Calculated properties

Crystal & Symmetry & System & Method & Remark & Specific surface energy [J m-2] \\
\hline
LuSn2 & Cmcm & (001) surface, 4.3 Å film & r²SCAN+SOC & - & 0.8 \\
(010) Au$_3$InSbBi surface & P2$_1$/m & 4.1 Å film & DFT-PBEsol & - & 0.5 \\
(110) TiRuCoAl surface & F$\bar{4}$3m & 4.2 Å film & DFT (LDA) & doubtful: it includes the strain energy of another functional's geometry & 2.6 \\
(10$\bar{1}$1) CaMg$_3$ surface & P6$_3$/mmc & 11.8 Å film & hybrid DFT (HSE06) & doubtful: it includes the strain energy of another functional's geometry & 0.7 \\
(010) Ni$_2$GeSi surface & Pmc2$_1$ & 11.3 Å film & MACE-MPA-0 (machine-learned potential) & - & 1.9 \\
(110) PdAg$_2$GaF$_6$ surface & P$\bar{1}$ & 6.5 Å film & r²SCAN+SOC & doubtful: it includes the strain energy of another functional's geometry & 0.5 \\
(100) RbLiWO$_4$ surface & I$\bar{4}$ & 8.6 Å film & DFT (r2SCAN) & - & 0.3 \\
MgAl2GeO6 & C2/c & (001) surface, 10.0 Å film & MACE-MPA-0 (machine-learned potential) & - & 1.0 \\
YSi2 & P6/mmm & (10-11) surface, 13.1 Å film & DFT (r2SCAN) & - & 0.6 \\
MgTe & Pmmn & (010) surface, 21.0 Å film & hybrid DFT (HSE06) & - & 0.2 \\
(10$\bar{1}$0) LaPdGa surface & P$\bar{6}$2m & 18.6 Å film & r²SCAN+rVV10+SOC & doubtful: it includes the strain energy of another functional's geometry & 1.3 \\
Y4AsTe3 & I4/mmm & (100) surface, 9.0 Å film & PET-OMat-S (machine-learned potential) & - & 0.3 \\